Simulation summary

Formula  System  Method  Result
gas-phase reaction TaCl4(dmp) → TaCl4 + dmp  dmp: 3-dimethylaminopropyl  PBE0-D3(BJ)  R(Ta-C_LG) in the reactant, LG = leaving group 2.183 Å; R(Ta-N_LG) in the reactant, LG = leaving group 2.468 Å; total Wiberg-Mayer bond order to the leaving ligand 1.15; total Bader charge of the departing ligand in the reactant complex -0.28 e; De to unrelaxed fragments 451 kJ/mol
gas-phase reaction Ta(CF3)Cl4 → TaCl4 + CF3  -  PBE0-D3(BJ)  R(Ta-C_LG) in the reactant, LG = leaving group 2.257 Å; total Wiberg-Mayer bond order to the leaving ligand 0.71; compliance-based force constant of the bond that breaks 167 N/m; total Bader charge of the departing ligand in the reactant complex -0.50 e; De to unrelaxed fragments 266 kJ/mol